With revTPSS, we obtain for HfTi2ZrO8 [I-4] (remark: doubtful: it includes the strain energy of another functional's geometry) an E_mix (ref. Hf3ZrO8 and Ti3ZrO8, both I-42m) of -47.77 meV atom⁻¹.

Calculations on substitutional Fe on the Te site (site 3 of 3) in alpha-As2Te3 [C2/m, #12] (sublattice concentration 1/18) with r²SCAN+rVV10 yield a net magnetic moment of the simulation cell (spin only) of 2 Bohr magnetons and a maximum atom-resolved spin moment of 2.692 Bohr magnetons.

With DFT-PBEsol, we obtain for the (100) surface of TbNiSb2 [P4/nmm] (6.4 Å film) a density of states N(E) averaged over approximately EF ± 0.2 eV of 2.322 states/eV per atom, a spin polarization P close to the Fermi level of -68.43 % and a maximum atom-resolved spin moment of 5.846 Bohr magnetons.

With DFT (r2SCAN), we obtain for LiAgMn2Zr2S8 [Imm2, #44] (remark: not the ground state) a net magnetization of 0.57 μ_B/atom.

With DFT (r2SCAN), we obtain for substitutional Fe on the W site in ordered W0.5Mo0.5Ni [P4/mmm, #123] (sublattice concentration 1/8) a substitutional energy of 0.04 eV.

Calculations on LaSnSbO6 [P312, #149] with DFT-PBEsol yield a bulk elastic modulus of 137 GPa.

Calculations on Si substituting for As (next to 1 Al and 3 Ga) in Ga3Al2As3Sb2 [Cm] (1 in 9) with DFT (r2SCAN) yield a lattice parameter along the a axis of 13.77 Å, a lattice parameter b of 4.129 Å, a lattice parameter c of 10.14 Å, a mean dopant–neighbour distance over the 4 closest atoms of 2.421 Å and an atomic volume change ΔΩ/Ω0 of -0.214 %.

Calculations on the (1 1 0) facet of LiZrPtGa [F-43m, #216] (film thickness 4.4 Å) with DFT-PBEsol yield a vacuum work function of 3.33 eV.

Calculations on the (0 1 0) facet of Sc3Hf2NbN6 [C2/m, #12] (film thickness 14.1 Å) with SevenNet-l3i5 (machine-learned potential) yield a surface energy σ of 2.30 J/m^2.

Calculations on a neutral Ti monovacancy in Ti3In [Pm-3n, #223] (supercell of 32 atoms) with DFT (r2SCAN) yield an avg. 1NN radial relaxation around the defect (+ outward, − inward) of 0.003 Å and a maximum change in position of a host atom of 0.090 Å.

Calculations on RbAuS2 [P4/mbm] with DFT (LDA) yield a mean atomic volume of 24.4 Å^3/atom.

With hybrid DFT (HSE06), we obtain for the (100) surface of YSc2N3 [P4/nmm] (9.8 Å film) an ionization energy of 3.53 eV.

With hybrid DFT (HSE06), we obtain for the (001) surface of RuNbO4 [P-421m] (11.5 Å film) an ionization energy of 5.12 eV.

With hybrid DFT (HSE06), we obtain for a neutral Si monovacancy (site 2 of 3) in TiNbNi2Si4 [P4mm, #99] (supercell of 32 atoms) a density of states N(E) averaged over approximately EF ± 0.4 eV of 0.463 states/eV per atom.

Calculations on FePSe [P2_1/c, #14] with DFT-PBEsol yield a mean atomic volume of 14.1 Å^3/atom.

With RS-DDH, we obtain for substitutional Mg on the Na site (site 1 of 3) in Na2ZrSe3 [C2/m, #12] (sublattice concentration 1/12) (remark: doubtful) a net magnetic moment of the simulation cell (spin only) of 1 Bohr magnetons.